Computed values

rev-vdW-DF2 gives the dissociation of adsorbed O$_{3}$ into adsorbed O$_{2}$ and O on Ir(111) at an EtCp precoverage of 1.2 nm⁻² (lateral cell area: 1.61 nm²) (remark: not checked against measurements; an adsorbed state may be short-lived; it may split as it lands) a reaction energy at infinite separation of the adsorbed species of -2.05 eV.